DFT results

Calculations on Al1 Cu1 Rh2 (space group P4/mmm, No. 123) with DFT (r2SCAN) yield a calculated energy gap of 0.0 eV.

With DFT (r2SCAN), we obtain for Ga1 Hf2 Mn3 (space group R-3m, No. 166) (+0.5% biaxial strain in the (0001) plane) (remark: without LO-TO splitting) a maximum zone-center phonon frequency (no LO-TO splitting) of 347 1/cm.